Simulation summary

[r2SCAN] olivine-type Mg2GeSe4, at 600 K: cubic anharmonic force as a percentage of the harmonic force at classical thermal displacements = 26, four-phonon share of heat-carrying phonon scattering in per cent = 11, percentage of lattice thermal conductivity from wave-like tunnelling = 21
[HSE06 with spin–orbit coupling] HfSnO3 (R-3), electrons as charge carriers: Seebeck coefficient S at T = 300 K and doping concentration 1e+18 cm⁻³ = -670 μV/K, Seebeck coefficient S at T = 300 K and doping concentration 1e+19 cm⁻³ = -472 μV/K, Seebeck coefficient S at T = 300 K and doping concentration 1e+20 cm⁻³ = -274 μV/K, Seebeck coefficient S at T = 300 K and doping concentration 1e+21 cm⁻³ = -87 μV/K
[r²SCAN+rVV10] ZnInGaTe4 (I-4): phonon free energy F_ph(50 K) = 21 meV per atom, phonon free energy F_ph(100 K) = 14 meV per atom, phonon free energy F_ph(200 K) = -14 meV per atom, phonon free energy F_ph(298 K) = -53 meV per atom, phonon free energy F_ph(600 K) = -217 meV per atom, phonon free energy F_ph(1000 K) = -494 meV per atom
[r2SCAN] CrON (C2/m), at 600 K: κ_L = 16 W/m·K, lattice thermal conductivity κ_pure of isotopically pure material = 16 W/m·K, κ_L at 100 nm grain size = 12 W/m·K, lattice component of thermal diffusivity = 3.6 mm²/s, volumetric specific heat at constant volume = 4.36 MJ/(m³ K), specific-heat-weighted anharmonic phonon linewidth in percent of frequency = 1.6